Simulation summary

Formula & Case & Functional & Remark & Desorption energy (E_des) of the etch product [eV] \\
\hline
F-terminated α-Al₂O₃(0001) (15.3 F/nm²) & reaction Al(C2H5)2* + F* → Al vacancy + AlF(C2H5)2(g) at a top Al atom (originally bonded to 3 O and 3 F), 1.37 nm² surface cell & r2SCAN+rVV10 & not checked against measurements & 2.01 \\